Computed values

Ti4CoNiCu2 (P4mm), 1 + 1 superlattice by PET-OMat-S (machine-learned potential) -> Debye temperature from elastic wave velocities 422.7 K
PdAuBi8 (C222) by MACE-MPA-0 (machine-learned potential) -> Debye temperature from elastic wave velocities 97.46 K
Mg2Zn2S2SeTe (Pm), 1 + 1 superlattice by PET-MAD-S 1.6 (machine-learned potential) -> Debye temperature from elastic wave velocities 279.8 K
KLaHfSnO6 (P4mm), 1 + 1 superlattice by MACE-MPA-0+D3(BJ) (machine-learned potential) -> Debye temperature from elastic wave velocities 499.2 K
CdHg2Zn3S6 (Cm) by Stillinger-Weber (force field) -> Debye temperature from elastic wave velocities 280.7 K
Ba2Cd2BiAsF2 (P2_1/m), 2 + 2 superlattice by DFT (PBE) -> Debye temperature from elastic wave velocities 191.4 K
Ag2YInTe4 (I-4), 1 + 1 superlattice by PET-OMat-S (machine-learned potential) -> Debye temperature from elastic wave velocities 122.1 K
ZrTiSi2N4O2 (P1), 1 + 1 superlattice by SevenNet-l3i5 (machine-learned potential) -> Debye temperature from elastic wave velocities 479.2 K
CoNiGeSi (Pm) by PET-OMat-S (machine-learned potential) -> Debye temperature from elastic wave velocities 442.1 K
Co3Ni (Imm2) by SevenNet-l3i5 (machine-learned potential) -> Debye temperature from elastic wave velocities 412.7 K
CdHg2Zn3Se3S3 (Cm), 1 + 1 superlattice by MACE-MPA-0 (machine-learned potential) -> Debye temperature from elastic wave velocities 203.3 K
Ga2SbAs (P-4m2), 2 + 2 superlattice by DFT (PBE) (remark: doubtful: the k-mesh, or the interpolation on it, may be too coarse) -> Debye temperature from elastic wave velocities 263.5 K